First-principles data

Hg$_2$CdZnS$_2$Te$_2$ in #156, +2% biaxial strain in the (0001) plane
functional: Stillinger-Weber (force field)
strain energy: 6.239 meV per atom
average of the two in-plane principal stresses (tension taken as positive): 1.796 GPa

ordered Sn$_{0.125}$Ge$_{0.875}$S in #8
functional: rVV10
remark: doubtful
electron band mass: 0.31 m₀

ordered W$_{0.5}$Mo$_{0.5}$ in #67, -0.8% biaxial strain in the (001) plane
functional: DFT (PBEsol)
longest W bond length in the first coordination shell: 2.740 Å
ε$_{zz}$ (z normal to the (001) plane): 0.729 %

TaWN2 in P3m1
functional: optB88-vdW
density of states N(E) averaged over approximately E$_F$ ± 0.2 eV: 0.634 states/eV per atom

BeSO4 in F-43m
functional: DFT (r2SCAN)
electron band mass: 0.69 m₀

GeSnS$_3$Se in #156
functional: PET-MAD-S 1.6 (machine-learned potential)
remark: doubtful: it includes the strain energy of another functional's geometry
E$_{form}$: -0.34 eV per atom

tin zirconium oxide SnZrO$_3$ in #221
functional: DFT (PBE)
E$_{form}$: -2.32 eV per atom

Rb2S in Pnma
functional: HSE06@PBE
calculated band gap: 3.11 eV

MnCoPt3Ni3 in P-4m2
functional: revPBE
magnetization M: 1.15 μB/atom

cadmium tin oxide CdSn$_5$O$_6$ in #25, -1.5% biaxial strain in the (001) plane
functional: DFT-LDA
calculated band gap: 0.00 eV

sodium platinum oxide Na$_2$PtO$_2$ in #71, +1.5% uniaxial strain along [001]
functional: DFT (PBEsol)
strain energy: 0.769 meV per atom
σ (uniaxial, tension positive): 1.470 GPa

Ga2NP in P3m1, at 5 GPa
functional: WC
density of states N(E) averaged over approximately E$_F$ ± 0.2 eV: 0.079 states/eV per atom